Task: estimate the HISS result for SnSi3GeO9 [C2] (remark: doubtful).
Answer: electron effective mass m* 1.47 mₑ

Task: estimate the DFT (LDA) result for Cu2Al2Te2SeS [P1].
Answer: hole eff. mass (directional harmonic avg.) 0.305 mₑ and ΔH_mix relative to Cu2Al2SeS3 (C2) and Cu2Al2Te3Se (C2) 16.94 meV atom⁻¹

Task: estimate the r²SCAN+D3(BJ) result for Rb4Ta3NbO12 [Im-3m].
Answer: volume per atom 13.0 Å^3/atom

Task: estimate the MS-B86bl result for Hf2ZnN [R-3m].
Answer: average DOS within approximately ±0.2 eV of the Fermi level 0.393 states/eV per atom and average v_F 4.578 10⁵ m/s